Computed values

Task: estimate the transition-state theory on optB88-vdW//r²SCAN+rVV10 result for the reaction NH3 → NH2* + H* on Mo(110) (clean surface) (1.12 nm² surface unit cell, gas-phase pressure of 10 Pa) (remark: r2SCAN+rVV10 missed its lab check on sticking probabilities).
Answer: Arrhenius activation energy of the reaction from the adsorbed state (250 °C) 0.64 eV, log10 of the rate constant of the reaction from the adsorbed state in s⁻¹ (250 °C) 5.6, log10 of the reverse rate constant in s⁻¹ (250 °C) -2.6 and log10 of the reaction probability per collision (250 °C) -0.3

Q: What does transition-state theory on r²SCAN+rVV10 give for the reaction Ru(tmm)(CO)3 → Ru(tmm)(CO)2* + CO (Ru(tmm)(CO)3 = tricarbonyl(trimethylenemethane)ruthenium) at a full inhibitor layer of benzotriazole (bound by benzotriazole + NH2* → C6H4N3* + NH3; 3.4 per nm²) on amorphous Si3N4 with 4.3 NH2 and 4.3 NH per nm² (1.16 nm² cell, gas at 10 Pa) (remark: not checked against measurements; from a constrained structure, not a true saddle; its edge-sharing tetrahedra may be unusually reactive; one patch of a glass that a learned potential made; the slab has a lower form; with estimated vibrations)?
A: The Arrhenius activation energy of the reaction from the adsorbed state (250 °C) is 3.59 eV, the log10 of the prefactor of the reaction from the adsorbed state in s⁻¹ (250 °C) is 13.5, the log10 of the rate constant of the reaction from the adsorbed state in s⁻¹ (250 °C) is -21.1 and the log10 of the reaction probability per collision (250 °C) is -33.9.

Task: estimate the transition-state theory on optB88-vdW//r²SCAN+rVV10 result for the reaction HfCp(NMe2)3 → Hf(C5H5)(NMe2)2* + NMe2* (opening one of the surface's Si-O bonds; HfCp(NMe2)3 = (cyclopentadienyl)tris(dimethylamido)hafnium) on Si-CH$_{3}$-terminated amorphous SiO$_{2}$ (4.1 groups per nm²) (1.45 nm² surface unit cell, gas-phase pressure of 10 Pa) (remark: r2SCAN+rVV10 missed its lab check on sticking probabilities; an unconfirmed saddle; may include the release of crowding strain; one patch of a glass that a learned potential made; the slab may have a lower form; with estimated vibrations).
Answer: Arrhenius activation energy of the reaction from the adsorbed state (250 °C) 1.20 eV, log10 of the rate constant of the reaction from the adsorbed state in s⁻¹ (250 °C) 0.4, log10 of the reverse rate constant in s⁻¹ (250 °C) 5.3 and log10 of the forward rate per site in s⁻¹, ignoring the reverse reaction (250 °C) -5.1

Task: estimate the transition-state theory on optB88-vdW//r²SCAN+rVV10 result for the reaction O-H* + Ru(dmpd)2 → O-Ru(dmpd)* + Hdmpd (Ru(dmpd)2 = bis(2,4-dimethylpentadienyl)ruthenium) on amorphous Ta2O5 with 4.7 OH per nm² (1.27 nm² cell, gas at 10 Pa) (remark: r2SCAN+rVV10 missed its lab check on sticking probabilities; a higher saddle may lie on the way; an upper limit; one patch of a glass that a learned potential made; the slab has a lower form).
Answer: Arrhenius activation energy of the reaction from the adsorbed state (250 °C) 0.35 eV, log10 of the rate constant of the reaction from the adsorbed state in s⁻¹ (250 °C) 9.2 and log10 of the reaction probability per collision (250 °C) 0.0

Q: What does transition-state theory on optB88-vdW//r²SCAN+rVV10 give for the reaction [C2H3O2]* + Mo(MeCp)(CO)2(NO) → [C2H3O2]Mo(MeCp)(CO)(NO)* + CO (Mo(MeCp)(CO)2(NO) = dicarbonyl(methylcyclopentadienyl)(nitrosyl)molybdenum) at a full inhibitor layer of acetic acid (bound by AcOH + OH* → C2H3O2* + H2O; 5.4 per nm²) on amorphous Al$_{2}$O$_{3}$ with 7.2×10¹⁴ OH/cm² (1.11 nm² surface unit cell, gas-phase pressure of 10 Pa) (remark: not checked against measurements; from a constrained structure, not a true saddle; one patch of a glass that a learned potential made; the reference layer relaxed to a lower form; the slab has a lower form; with estimated vibrations)?
A: The Arrhenius activation energy of the reaction from the adsorbed state (250 °C) is 1.54 eV, the log10 of the rate constant of the reaction from the adsorbed state in s⁻¹ (250 °C) is -3.1, the log10 of the reverse rate constant in s⁻¹ (250 °C) is 10.3 and the log10 of the reaction probability per collision (250 °C) is -14.1.

Q: What does transition-state theory on r²SCAN+rVV10 give for the reaction Ru(cymene)(chd) → Ru(cymene)* + chd (Ru(cymene)(chd) = (1,3-cyclohexadiene)(p-cymene)ruthenium) on AlN(0001) surface terminated by NH$_{2}$ on three quarters of the top Al and by NH$_{3}$ on the remaining quarter (1.00 nm² surface unit cell, gas-phase pressure of 10 Pa) (remark: this method missed its lab check on sticking probabilities; a lower path may exist; an upper limit; crowded by its periodic images; from a constrained structure, not a true saddle; the polar slab has an unscreened field; with estimated vibrations)?
A: The Arrhenius activation energy of the reaction from the adsorbed state (250 °C) is 2.92 eV, the log10 of the prefactor of the reaction from the adsorbed state in s⁻¹ (250 °C) is 11.9 and the log10 of the rate constant of the reaction from the adsorbed state in s⁻¹ (250 °C) is -16.3.

Q: What does transition-state theory on ωB97M-V//r²SCAN+rVV10 give for the reaction Ru(tmm)(CO)3 → Ru(tmm)(CO)2* + CO (Ru(tmm)(CO)3 = tricarbonyl(trimethylenemethane)ruthenium) at a full inhibitor layer of (dimethylamino)trimethylsilane (bound by SiMe3(NMe2) + H* → SiC3H9* + C2H7N; 2.5 per nm²), less one molecule per cell, on amorphous HfO$_{2}$ with 6.7×10¹⁴ OH/cm² (1.19 nm² surface unit cell, gas-phase pressure of 10 Pa) (remark: not checked against measurements; an unconfirmed saddle; one patch of a glass that a learned potential made; the top may be a constrained point on the way into the layer; with estimated vibrations)?
A: The Arrhenius activation energy of the reaction from the adsorbed state (250 °C) is 1.73 eV, the log10 of the rate constant of the reaction from the adsorbed state in s⁻¹ (250 °C) is -3.5, the log10 of the reverse rate constant in s⁻¹ (250 °C) is 4.6 and the log10 of the reaction probability per collision (250 °C) is -14.3.

Task: estimate the transition-state theory on optB88-vdW//r²SCAN+rVV10 result for the reaction O-H* + Ru(PhEt)(Et-chd) → O-Ru(PhEt)(Et-chd·H)* (Ru(PhEt)(Et-chd) = (1-ethyl-1,4-cyclohexadiene)(ethylbenzene)ruthenium) on amorphous TiO$_{2}$ with 4.1×10¹⁴ OH/cm² (1.46 nm² surface unit cell, gas-phase pressure of 10 Pa) (remark: r2SCAN+rVV10 missed its lab check on sticking probabilities; a higher saddle may lie on the way; a lower path may exist; crowded by its periodic images; one patch of a glass that a learned potential made; the saddle covers only part of the step).
Answer: Arrhenius activation energy of the reaction from the adsorbed state (250 °C) 0.69 eV, log10 of the rate constant of the reaction from the adsorbed state in s⁻¹ (250 °C) 5.2 and log10 of the forward rate per site in s⁻¹, ignoring the reverse reaction (250 °C) 4.1

Task: estimate the transition-state theory on optB88-vdW//r²SCAN+rVV10 result for the reaction Ru(EtCp)(dmpd) → Ru(EtCp)* + dmpd* (Ru(EtCp)(dmpd) = (2,4-dimethylpentadienyl)(ethylcyclopentadienyl)ruthenium) at a full inhibitor layer of acetylacetone (enol) (bound by Hacac → C5H7O2* + ½ H2; 3.4 per nm²), less one molecule per cell, on TiN (100), bare (1.78 nm² surface unit cell, gas-phase pressure of 10 Pa) (remark: not checked against measurements; from a constrained structure, not a true saddle; its electronic state is in doubt; with estimated vibrations).
Answer: Arrhenius activation energy of the reaction from the adsorbed state (250 °C) 5.00 eV and log10 of the rate constant of the reaction from the adsorbed state in s⁻¹ (250 °C) -34.6

Task: estimate the transition-state theory on ωB97M-V//r²SCAN+rVV10 result for the reaction C4H9S* + H2O → BuSH + OH* at a full inhibitor layer of butanethiol (bound by BuSH + OH* → C4H9S* + H2O; 3.0 per nm²) on monoclinic ZrO$_{2}$($\bar{1}$11), hydroxylated (4.5 bridging OH per nm²) (1.33 nm² surface unit cell, gas-phase pressure of 10 Pa) (remark: r2SCAN+rVV10 missed its lab check on layers' densities and losses).
Answer: Arrhenius activation energy of the reaction from the adsorbed state (250 °C) 0.61 eV, log10 of the rate constant of the reaction from the adsorbed state in s⁻¹ (250 °C) 6.4, log10 of the reverse rate constant in s⁻¹ (250 °C) 9.9, Arrhenius activation energy of desorption of the gaseous product (250 °C) 0.98 eV, log10 of the rate constant of desorption of the gaseous product in s⁻¹ (250 °C) 8.2 and log10 of the reaction probability per collision (250 °C) -3.6

Task: estimate the transition-state theory on ωB97M-V//r²SCAN+rVV10 result for the reaction C4H9S* + H2O → BuSH + OH* at a full inhibitor layer of butanethiol (bound by BuSH + OH* → C4H9S* + H2O; 5.6 per nm²) on Cu$_{2}$O(100) with bridging OH at an areal density of 5.6/nm², standing in for copper's native oxide (1.43 nm² surface unit cell, gas-phase pressure of 10 Pa) (remark: r2SCAN+rVV10 missed its lab check on layers' densities and losses).
Answer: Arrhenius activation energy of the reaction from the adsorbed state (250 °C) 2.31 eV, log10 of the rate constant of the reaction from the adsorbed state in s⁻¹ (250 °C) -12.5 and log10 of the reaction probability per collision (250 °C) -25.3

Task: estimate the transition-state theory on HSE06-D3(BJ)//r²SCAN+rVV10 result for the reaction SiH3Cl → SiH3* + Cl* on bare Si(100) slab with buckled Si–Si dimers in p(2×2) periodicity (1.18 nm² surface unit cell, gas-phase pressure of 10 Pa) (remark: r2SCAN+rVV10 missed its lab check on sticking probabilities; a lower path may exist; with estimated vibrations).
Answer: Arrhenius activation energy of the reaction from the adsorbed state (250 °C) 0.16 eV, log10 of the rate constant of the reaction from the adsorbed state in s⁻¹ (250 °C) 10.2, log10 of the reverse rate constant in s⁻¹ (250 °C) -7.2 and log10 of the reaction probability per collision (250 °C) -0.4

Q: What does transition-state theory on rev-vdW-DF2//r²SCAN+rVV10 give for the reaction HfCpCl3 → Hf(C5H5)Cl2* + Cl* (HfCpCl3 = trichloro(cyclopentadienyl)hafnium) at a full inhibitor layer of acetylacetone (enol) (bound by Hacac → C5H7O2* + ½ H2; 2.7 per nm²), less one molecule per cell, on Cu(111) (clean surface) (1.48 nm² surface unit cell, gas-phase pressure of 10 Pa) (remark: not checked against measurements; the inhibitors move aside, over an unknown barrier; with estimated vibrations)?
A: The Arrhenius activation energy of the reaction from the adsorbed state (250 °C) is 0.14 eV, the log10 of the rate constant of the reaction from the adsorbed state in s⁻¹ (250 °C) is 11.8, the log10 of the reverse rate constant in s⁻¹ (250 °C) is 11.1 and the log10 of the forward rate per site in s⁻¹, ignoring the reverse reaction (250 °C) is 3.5.

Task: estimate the transition-state theory on rev-vdW-DF2//r²SCAN+rVV10 result for the reaction EtI → C2H5* + I* (EtI = iodoethane) on W(110) (clean surface) (1.13 nm² surface unit cell, gas-phase pressure of 10 Pa) (remark: this method missed its lab check on sticking probabilities; with estimated vibrations).
Answer: Arrhenius activation energy of the reaction from the adsorbed state (250 °C) 0.17 eV, log10 of the rate constant of the reaction from the adsorbed state in s⁻¹ (250 °C) 12.0, log10 of the reverse rate constant in s⁻¹ (250 °C) -6.6 and log10 of the reaction probability per collision (250 °C) 0.0

Q: What does transition-state theory on ωB97M-V//r²SCAN+rVV10 give for the reaction Ge2H6 → Ge2H5* + H* (with the H going to the surface's N or O, opening one of the surface's Si-N bonds) on amorphous Si2N2O with 1.7 NH2, 3.4 OH and 3.4 NH per nm² (1.18 nm² cell, gas at 10 Pa) (remark: r2SCAN+rVV10 missed its lab check on sticking probabilities; an unconfirmed saddle; its edge-sharing tetrahedra may be unusually reactive; one patch of a glass that a learned potential made; the saddle may be that of another motion; the slab has a lower form; with estimated vibrations)?
A: The Arrhenius activation energy of the reaction from the adsorbed state (250 °C) is 1.69 eV, the log10 of the rate constant of the reaction from the adsorbed state in s⁻¹ (250 °C) is -5.1, the log10 of the reverse rate constant in s⁻¹ (250 °C) is 1.8 and the log10 of the forward rate per site in s⁻¹, ignoring the reverse reaction (250 °C) is -12.5.

Q: What does transition-state theory on HSE06-D3(BJ)//r²SCAN+rVV10 give for the reaction O-H* + HfCl4 → O-HfCl3* + HCl on hexagonal-phase La$_{2}$O$_{3}$(0001) hydroxylated to 10.0 OH groups/nm² (1.20 nm² surface unit cell, gas-phase pressure of 10 Pa) (remark: r2SCAN+rVV10 missed its lab check on sticking probabilities; a higher saddle may lie on the way; includes a rearrangement of the surface; other bonds change too; the saddle may be that of another motion; the slab has a lower form; the surface has many forms, and lower ones may exist; with estimated vibrations)?
A: The Arrhenius activation energy of the reaction from the adsorbed state (250 °C) is 1.43 eV and the log10 of the rate constant of the reaction from the adsorbed state in s⁻¹ (250 °C) is -0.9.

Q: What does transition-state theory on optB88-vdW//r²SCAN+rVV10 give for the reaction MoCl5 → MoCl4* + Cl* at a full inhibitor layer of 3-hexyne (bound by hexyne → C6H9* + ½ H2; 3.2 per nm²) on Ru(0001) (clean surface) (1.57 nm² surface unit cell, gas-phase pressure of 10 Pa) (remark: not checked against measurements; an unconfirmed saddle; each molecule is taken to wait as the bound ion; the adsorbed precursor is ionized, so this holds only at about one per cell; with estimated vibrations)?
A: The Arrhenius activation energy of the reaction from the adsorbed state (400 °C) is 0.73 eV, the log10 of the rate constant of the reaction from the adsorbed state in s⁻¹ (400 °C) is 6.0 and the log10 of the forward rate per site in s⁻¹, ignoring the reverse reaction (400 °C) is 3.5.

Q: What does transition-state theory on optB88-vdW//r²SCAN+rVV10 give for the reaction Ru(C6H6)(chd) → Ru(C6H6)* + chd (Ru(C6H6)(chd) = (benzene)(1,3-cyclohexadiene)ruthenium) on amorphous WO$_{3}$ with an OH density of 4.1 nm⁻², as a model of native W oxide (1.46 nm² surface unit cell, gas-phase pressure of 10 Pa) (remark: r2SCAN+rVV10 missed its lab check on sticking probabilities; a lower path may exist; from a constrained structure, not a true saddle; its electronic state is in doubt; may be too low, as electrons probably enter the slab's coarsely sampled conduction band; one patch of a glass that a learned potential made; with estimated vibrations)?
A: The Arrhenius activation energy of the reaction from the adsorbed state (250 °C) is 1.49 eV, the log10 of the rate constant of the reaction from the adsorbed state in s⁻¹ (250 °C) is -1.6 and the log10 of the reaction probability per collision (250 °C) is -9.9.

Q: What does transition-state theory on r²SCAN+rVV10 give for the reaction Ge-H* + SiH2Cl2 → Ge-Cl* + SiH3Cl on Ge(100) (2×1) reconstructed surface with every dimer atom capped by one H (1.28 nm² surface unit cell, gas-phase pressure of 10 Pa) (remark: this method missed its lab check on sticking probabilities)?
A: The Arrhenius activation energy of the reaction from the adsorbed state (250 °C) is 1.35 eV, the log10 of the prefactor of the reaction from the adsorbed state in s⁻¹ (250 °C) is 12.3, the log10 of the rate constant of the reaction from the adsorbed state in s⁻¹ (250 °C) is -0.7, the log10 of the reverse rate constant in s⁻¹ (250 °C) is 0.9 and the log10 of the reaction probability per collision (250 °C) is -14.5.

Q: What does transition-state theory on r²SCAN+rVV10 give for the reaction Mo(cht)(CO)3 → Mo(cht)(CO)2* + CO* (Mo(cht)(CO)3 = tricarbonyl(cycloheptatriene)molybdenum) on clean (001) surface of C54-type TiSi$_{2}$ (1.57 nm² surface unit cell, gas-phase pressure of 10 Pa) (remark: this method missed its lab check on sticking probabilities; a lower, reacted state exists; a structure isn't fully relaxed; includes a rearrangement of the surface; other bonds change too; the adsorbed molecule has a nearly broken bond; the slab has a lower form)?
A: The Arrhenius activation energy of the reaction from the adsorbed state (250 °C) is 0.34 eV, the log10 of the prefactor of the reaction from the adsorbed state in s⁻¹ (250 °C) is 13.3, the log10 of the rate constant of the reaction from the adsorbed state in s⁻¹ (250 °C) is 10.1 and the log10 of the forward rate per site in s⁻¹, ignoring the reverse reaction (250 °C) is 4.1.